Computed values

[r2SCAN+rVV10] ScY4Te5 (space group I4/m, no. 87): number of electrons in occupied 4d states per Y atom = 2.3, number of electrons in occupied 3d states per Sc atom = 2.0, scandium 3d band centre (filled states only, Fermi level at zero) = -2.65 eV, number of electrons in occupied 5s states per Te atom = 1.6, tellurium 5s band centre (filled states only, Fermi level at zero) = -12.96 eV, number of electrons in occupied 5p states per Te atom = 4.5
[r2SCAN meta-GGA] Ni4Zr2ScGe4 (space group Immm, no. 71): number of electrons in occupied 3d states per Sc atom = 2.0, scandium 3d band centre (filled states only, Fermi level at zero) = -2.14 eV, number of electrons in occupied 4d states per Zr atom = 3.1, zirconium 4d band centre (filled states only, Fermi level at zero) = -2.73 eV, number of electrons in occupied 3d states per Ni atom = 8.9, nickel 3d band centre (filled states only, Fermi level at zero) = -2.19 eV
[r2SCAN meta-GGA] Pt2KS3 (space group R-3m, no. 166): number of electrons in occupied 3p states per K atom = 6.0, centroid of the occupied K 3p PDOS (E_VBM = 0) = -13.81 eV, number of electrons in occupied 5d states per Pt atom = 8.6, centroid of the occupied Pt 5d PDOS (E_VBM = 0) = -2.72 eV, number of electrons in occupied 3p states per S atom = 4.5, centroid of the occupied S 3p PDOS (E_VBM = 0) = -3.35 eV
[r2SCAN+rVV10] PdAgCs2Br5 (space group P4/mmm, no. 123): number of electrons in occupied 4p states per Br atom = 5.5, centroid of the occupied Br 4p PDOS (E_VBM = 0) = -2.27 eV
[r2SCAN meta-GGA] Pd2LaCaP2 (space group P6_3/mmc, no. 194): number of electrons in occupied 5d states per La atom = 2.0, number of electrons in occupied 4f states per La atom = 0.2, lanthanum 4f band centre (filled states only, Fermi level at zero) = -1.84 eV, number of electrons in occupied 4d states per Pd atom = 9.3, palladium 4d band centre (filled states only, Fermi level at zero) = -3.32 eV, number of electrons in occupied 3p states per P atom = 4.0
[r2SCAN meta-GGA] AgIrBaGe (space group P4/nmm, no. 129): number of electrons in occupied 4s states per Ge atom = 1.6, germanium 4s band centre (filled states only, Fermi level at zero) = -9.02 eV, number of electrons in occupied 4p states per Ge atom = 3.2, germanium 4p band centre (filled states only, Fermi level at zero) = -3.49 eV
[r2SCAN meta-GGA] In2Ag2Pd2ZrMg (space group P-4m2, no. 115): number of electrons in occupied 5s states per In atom = 1.3, indium 5s band centre (filled states only, Fermi level at zero) = -6.29 eV, number of electrons in occupied 5p states per In atom = 2.8, indium 5p band centre (filled states only, Fermi level at zero) = -2.92 eV
[r2SCAN meta-GGA] Ag6Mg5Ca (space group Immm, no. 71): number of electrons in occupied 4d states per Ag atom = 9.9, silver 4d band centre (filled states only, Fermi level at zero) = -5.30 eV